First-principles data

We ran transition-state theory on r2SCAN+rVV10 on the reaction O-[C4H12NSi]* + MoCp2H2 → O-MoH(C5H5)2* + [C4H12NSi]H (MoCp2H2 = bis(cyclopentadienyl)dihydridomolybdenum) at a full inhibitor layer of bis(dimethylamino)dimethylsilane (bound by SiMe2(NMe2)2 + H* → SiC4H12N* + C2H7N; 2.1 per nm²), less one molecule per cell, on amorphous SiO₂ surface bearing 4.1 OH groups per nm² (1.45 nm² periodic slab, gas held at 10 Pa) (remark: not checked against measurements; an unconfirmed saddle; one patch of a glass that a learned potential made; the reference layer relaxed to a lower form; the slab has a lower form; with estimated vibrations) and found that its log10 of the net turnover frequency in s⁻¹ at 150 °C, neglecting competing reactions is -27.9, its log10 of the net turnover frequency in s⁻¹ at 250 °C, neglecting competing reactions is -22.7 and its log10 of the net turnover frequency in s⁻¹ at 350 °C, neglecting competing reactions is -19.1.